Calculated properties

Compound, Symmetry, Case, Theory, Remark, Result
a Ge dangling bond (backed by three Ge) with added F near the interface of GeO2 on Ge(001), -, 0.8 Å into the Ge from interface 1, r2SCAN, "one site in one model; the site was built around H, so may be tight; a lower structure may be missing; not checked against measurements", "binding energy ΔE_b at E_F − E_V(Ge) = 0 (reference: F interstitial 7.5 Å into the Ge, positive for a bound state) 1.57 eV; binding energy E_B (reference: F interstitial 7.5 Å into the Ge, E_F = (E_C + E_V)/2 in Ge, positive means bound) 1.30 eV; binding energy with respect to the fluorine interstitial 7.5 Å deep in the germanium (positive when bound) for a Fermi level at the germanium conduction band edge 1.04 eV"
amorphous HfO2 with 6.7 OH per nm², -, "C atom (in C6H16HfN2; bonded to 3 H and C; one of 2 alike) of the adsorbed product of the step O-H* + O-Hf(NEtMe)3* → (O)2Hf(NEtMe)2* + HNEtMe (earlier: Hf(NEtMe)4 binds at O-H and loses NEtMe as HNEtMe), coverage 0.84 per nm²", r2SCAN ΔSCF on r2SCAN+rVV10 geometries, "its lab check passed, but had no case like this; one small patch, and a learned potential made the glass; the product may have lower forms", "C 1s core-level binding energy (CLBE, from the surface's pre-adsorption vacuum level, aligned to one measured peak) 289.27 eV"
"hydroxylated α-cristobalite SiO2(101) (single silanols, 4.9 OH/nm²)", -, "band of the Si-O stretch of OH bonded to Hf and Si (one mode per cell) at the reacting site after the step O-SiMe3* + HfCl4 → O-HfCl3* + SiMe3Cl (earlier: SiMe3(NMe2) binds at O-H and loses NMe2 as HNMe2), 1.6 nm² surface cell", PBEsol, "not checked against measurements; the product may have lower forms; less sure, as it couples to atoms that were held", out-of-plane IR intensity per cell 28 km/mol
theta-Al2O3, C2/m, "La migration by the interstitial mechanism, path: the lowest for long-range travel along one line, charge +3", PBEsol, not checked against measurements, E_m 1.50 eV
HfZrO4, "Pc, monoclinic", "hydrogen at an interstitial site neighboring an yttrium substitutional on zirconium, polar orthorhombic phase, Hf and Zr in alternate (001) planes, charge -1, spin 1/2, about C1 symmetry, nucleus: Hf with 7 O at 2.04 to 2.28 Å and 1 H at 2.40 Å, 3.38 Å from the atom with the most spin", PBEsol on HSE06 geometries, this charge is never the stable one, atomic spin population (Voronoi partitioning) 0.036 electrons
O_i at the (11-21) twin boundary in WC-type TaN, -, one segregated atom for every 0.66 nm² of boundary, RPBE, not checked against measurements, "ΔW_sep per solute atom (Rice-Wang), solute at the most stable site of either fracture surface, negative for embrittlement -4.07 eV"
clean niobium (110) surface, -, "ordered monolayer of the thiol C4H10S (R-SH → RS* + ½ H2, R = butyl), coverage 5.21 molecules nm⁻², 2 per surface cell", rev-vdW-DF2, -, n(gauche) for the tail bonds 0 per cell; average number of bonds to the surface 3.5 per molecule; average S–Nb bond length (molecule–surface) 2.52 Å
pristine (010) facet of Pnma NiSi (smallest lattice constant b), -, "B atom (bonded to 3 C, and to Si and Ni of the surface) of intact adsorbed BMe3, adsorption density 0.89 nm⁻²", r2SCAN+rVV10, "the thin slab distorts; the surface is metastable, as it has a lower form", shortest B-C bond distance 1.60 Å; B-C bond length (max) 1.75 Å; B(adsorbate)-Si(surface) bond distance 2.17 Å; B(adsorbate)-Ni(surface) bond distance 2.25 Å; z − z(top heavy atom of the adsorbate-free surface) 1.9 Å
the product complex of the gas-phase protolysis RuCp2 + PH3 → Ru(PH2)Cp + CpH, -, singlet, PBE0-D3(BJ)//ωB97X-D3(BJ), not checked against measurements, "H_rel (298 K, separated reactants as zero) 67.5 kJ/mol"
rutile SnO2, "P42/mnm, tetragonal", "nitrogen substitutional on oxygen, μ_tot(q = +4) = 1 μB, μ_tot(q = +3) = 2 μB, q = +4 in a metastable atomic configuration", r2SCAN, it has rearranged away from the named sites; the same atoms are lower as another defect; one charge is never the lowest (negative U); one charge would lose its carrier to a band; this method missed its lab check, transition level (+4/+3) above E_v -0.19 eV; transition level (+4/+3) below E_c 1.97 eV
AlAs, "F-43m, cubic", "Al PKA, PKA coordinated by 4 As, 144-atom supercell, 0 K, recoil direction [-1 -0.72 0.65], 11° from the direction to a bonded neighbor, impact parameter 0.5 Å with the As atom 2.4 Å ahead", r2SCAN molecular dynamics, not checked against measurements, stored defect energy after relaxation (22.6 eV PKA) 7.78 eV; stored defect energy after relaxation (24.8 eV PKA) 8.19 eV
"loss of one H atom from adsorbed CH3OH to the Ru(0001) surface, leaving CH2OH* and H*, at a CH2CHCHCH2 precoverage of 2.0 per nm²", -, supercell area of 1.02 nm², r2SCAN+rVV10//rev-vdW-DF2, not checked against measurements, reaction energy at infinite separation of the adsorbed species -0.27 eV
diamond cubic Si, "Fd-3m, cubic", "manganese at an interstitial site neighboring a substitutional gold dopant, charge +1, spin 3/2, about C3v symmetry, nucleus: Si with 4 Si at 2.35 to 2.42 Å and 1 Mn at 2.77 Å, 2.77 Å from the atom with the most spin, mean of 3 alike", DD-PBE0 on HSE06 geometries, may be spin-contaminated; sensitive to the k-mesh, atomic spin population (Voronoi partitioning) 0.031 electrons
Pt monomer at a step with a close-packed edge row on Pt(100), -, -, RPBE, the same calculation in r2SCAN+rVV10 missed its lab check on metal adatoms, "ΔE_ads at the bottom of the step, from the free atom (negative for exothermic adsorption) -4.551 eV"
the reaction Ir(CH2CHCHCH2)(Cp)* + O* → Ir(CH2CHCCH2)(Cp)* + OH* on Ir(211) precovered with 7.7 O per nm², -, 1.82 nm² cell, optB88-vdW//rev-vdW-DF2, the same calculation in rev-vdW-DF2 missed its lab check on clean surfaces' barriers; the clean surface's cell may differ in width, "change in transition-state energy from the clean surface, with both energies relative to the gas 2.77 eV"
solid C8H20O2Si (SMILES CC(C)(C)[Si](O)(O)C(C)(C)C), -, "molecular solid crystallizing in C2/c, primitive cell containing 8 formula units", r2SCAN+rVV10//rev-vdW-DF2, the same calculation in rev-vdW-DF2 missed its lab check on differences between like compounds, "ΔE_sub (static, no vibrations) 118.9 kJ/mol; sublimation enthalpy at 298 K from the static energy with a −2RT correction 114.0 kJ/mol"
a Si dangling bond (backed by three Si) near the interface of SiO2 on Si0.75Ge0.25(001) strained to Si, -, "0.8 Å into the Si0.75Ge0.25 from interface 2, total charge 0, reaction: Si-F → bare Si + F in a nearby bond", HISS + transition-state theory with a kT/h prefactor, one path at one site in one model; the bonds that change differ from those named; the products have a lower arrangement; not checked against measurements, log10 of the reverse rate in s⁻¹ at 125 °C 10.6; log10 of the reverse rate in s⁻¹ at 400 °C 11.8
amorphous gallium zinc oxide with an atomic Ga:Zn ratio of 1:1, -, "O atom (of a hydroxyl; neighbours Ga at 1.86 Å (which has 5 O), Zn at 1.94 Å (4 O); H at 0.983 Å; 0.98 Å from the defect) at interstitial H (charge -1; as a hydroxyl; nearest metals Zn at 2.4 Å, Ga at 2.5 Å, Ga at 2.6 Å, Zn at 2.7 Å and Ga at 3.0 Å)", r2SCAN, "not checked against measurements; a learned potential made the glass; metals trap two of the electrons; includes a lasting rearrangement of the glass; without the cell's charged background, about 0.2 eV higher per unit of positive charge; with the core hole its sign may differ", "initial-state O 1s binding energy relative to the average for oxygen in the defect-free film 0.21 eV; initial-state contribution to the O 1s binding energy shift, referenced to the same atom with no defect present 0.37 eV"
beta-Si3N4, -, "nitrogen vacancy neighboring a carbon substitutional on nitrogen, 3-fold Si-coordinated N site (mean distance 1.74 Å) and 3-fold Si-coordinated N site (mean distance 1.74 Å), total magnetic moment 1 μB for q = -1 and 0 μB for q = -2, metastable configuration for q = -1", DD-r2SCAN + one-dimensional multiphonon theory with HSE06 coupling, "the pair isn't bound at some charges; depends on where the coupling is taken; such values missed their lab check badly, and real capture can be far faster", "electron capture cross-section σ_n at 300 K via direct multiphonon emission, defect charge q = -1 before capture 1.1e-23 cm²"
"the aqueous cleavage of the Si-C bond of SiF3-CH2OH (a cluster model of a low-k film, as made or after a plasma) by acid hydrolysis with H3O⁺", -, "3 further explicit waters, etchant at 1 mol/L, associative path", PBE0-D3(BJ)/SMD//B3LYP-D4, "this method missed its lab check; probably too high, as the hydronium must stay beside the bond", "Gibbs energy change ΔG for forming the prereaction complex from the separated reactants at 25 °C 28.7 kJ/mol; Gibbs free energy of the first transition state (Si-O bond formation and 2 H transfers) relative to the separated reactants at 25 °C 59.1 kJ/mol; G_rel of the intermediate (adduct, 25 °C, separated reactants as reference) 40.5 kJ/mol; Gibbs energy of the second transition state relative to the separated reactants, Si–O forms, Si–C breaks and H transfer, 25 °C 161.4 kJ/mol; ΔG(separated reactants → product complex) at 25 °C -67.4 kJ/mol"
amorphous In-Ga-Zn oxide (In:Ga:Zn = 1:1:2), -, "O atom (bonded to 2 Ga and 1 Zn at 1.85 to 2.00 Å), defect-free, quenched sample 8", r2SCAN, such values missed their lab check; a learned potential made the glass, ¹⁷O quadrupole coupling constant (C_Q) 4.62 MHz; electric field gradient asymmetry parameter 0.05
WO3, "P21/c, monoclinic", cerium substitutional on tungsten, HSE06, a further charge may be stable; not checked against measurements, upper limit of the stable charge-state range 2 e; q_min (lowest stable charge state) -2 e
amorphous In-Ga-Zn-O (In:Ga:Zn = 1:3:6), -, "In atom (bonded to 6 O at 2.05 to 2.60 Å), defect-free, melt-quenched sample 5", HSE06 on r2SCAN geometries, "such values missed their lab check, which had only other elements; a learned potential made the glass", ¹¹⁵In quadrupole coupling C_Q (eQV_zz/h) -353 MHz
zincblende SiC, -, "oxygen substitutional on carbon neighboring a carbon-on-silicon antisite, 3C polytype, charge +1, spin 1/2, about C3v symmetry, nucleus: C with 4 Si at 1.88 to 1.89 Å, 5.13 Å from the atom with the most spin", r2SCAN on HSE06 geometries, in a test radical the isotropic part was over 25% off the all-electron value, A_iso(¹³C) 8.71 MHz; b(¹³C) (where A∥ = a + 2b) 0.12 MHz
"hydroxylated anatase TiO2(001), with 4.7 terminal OH per nm²", -, "surface O atom (bonded to Ti, and to Al of the adsorbate; 0.1 Å below the adsorbate-free surface's top heavy atom) beside the adsorbed product of the step O-H* + AlMe2(OiPr) → O-AlMe(OiPr)* + CH4, coverage 0.78 per nm²", r2SCAN+rVV10, the real surface's full reconstruction is left out; the product may have lower forms, bond length d(O-Ti) 1.73 Å; O–Al bond length to the adsorbate 1.75 Å
C, Fd-3m, "Mg on C's site next to a vacancy of C, charge +1, spin 3/2, about C2h symmetry, nucleus: C with 4 C at 1.53 to 1.55 Å, 2.4 Å from the atom with the most spin, mean of 2 alike", HSE06, a state with opposed spins is lower; the ground state is unsure, A(¹³C) principal value (smallest in magnitude) 6.66 MHz; A(¹³C) principal value (second largest in magnitude) 6.82 MHz; ¹³C hyperfine principal value A_zz (largest in magnitude) 11.5 MHz; core-polarization correction to the ¹³C Fermi-contact hyperfine coupling -1.52 MHz
freestanding (-111)-oriented monoclinic ZrO2 (P21/c) thin film with a thickness of 6 cation layers, -, "Ba-doped in the top cation layer, 1 Ba on Zr sites and 1 oxygen vacancy per 44 Å², unpassivated", LDA on r2SCAN+rVV10 geometries, not checked against measurements, "solution energy per Ba, taking up rock-salt BaO and giving off monoclinic ZrO2 -1.238 eV per Ba; doping-induced shift of the dopant-side vacuum level relative to the far-side vacuum level -1.71 eV"
extra O atom at an interstitial site near the amorphous HfO2/amorphous Al2O3 interface, -, "amorphous Al2O3 layer, 5.1 Å away from interface 2, bonded to 2 oxygen when the charge is +2 and to 3 aluminum when it is -2", HSE06, one site in one model; the defect moves or rebonds away from this site, "net spin moment, q = -2 0.00 Bohr magnetons; O–Al bond length, the shortest bond of the O atom, in charge state -2 1.782 Å; q_IAO(O), charge state -2 -0.89 e"
amorphous gallium zinc oxide with an atomic Ga:Zn ratio of 1:2, -, "Zn atom (bonded to 4 O; 3.44 Å from the defect) at an O vacancy holding two H (charge 0; as two H on metals; the missing O was bonded to 4 Zn; nearest metals Zn at 1.6 Å, Zn at 1.8 Å, Zn at 2.3 Å, Zn at 2.6 Å and Zn at 3.4 Å)", HSE06 on r2SCAN geometries, such values missed their lab check; a learned potential made the glass, ⁶⁷Zn NQCC (C_Q) 27.7 MHz
amorphous In-Ga-Zn-O (In:Ga:Zn = 2:1:1), -, "Ga atom (bonded to 4 O; 3.46 Å from the defect) at an O vacancy (charge +2; the missing O was bonded to 3 In and 1 Zn; nearest metals In at 2.2 Å, In at 2.4 Å, In at 2.4 Å, Zn at 2.9 Å and Ga at 3.5 Å)", r2SCAN, "not checked against measurements; a learned potential made the glass; includes a lasting rearrangement of the glass; without the cell's charged background, about 0.2 eV higher per unit of positive charge; with the core hole its sign may differ", "initial-state Ga 1s binding energy relative to the average for gallium in the defect-free film -0.55 eV; initial-state contribution to the Ga 1s binding energy shift, referenced to the same atom with no defect present -0.07 eV"
"Hf0.5Zr0.5O2 in the polar orthorhombic Pca2_1 structure with Gd replacing 6.25% and Ge replacing 3.12% of the cations, charge-balanced by vacancies on 1.56% of the O sites", -, "at zero stress, single quasirandom Zr15Hf14Gd2GeO63 supercell without domain walls, tensor axes: 1 long axis, 3 along P (P = 0 in fluorite)", r2SCAN+rVV10, not checked against measurements; functionals disagree widely, stress-form piezoelectric constant (e33) -1.15 C/m²
"Ga:Hf0.25Zr0.75O2 in the antipolar Pbca phase, 6.25 cation% Ga, with compensating V_O on 1.56% of O sites", -, "σ = 0, single SQS configuration, Zr23Hf7Ga2O63", r2SCAN+rVV10, -, cell volume normalized per cation site 33.27 Å3